r2SCAN with HSE06 band edges predicts that LaTe on GaN(10-10) (remark: this method failed its lab check) has an Ec − EF at the interface of 1.14 eV and an EF − Ev at the interface of 2.01 eV.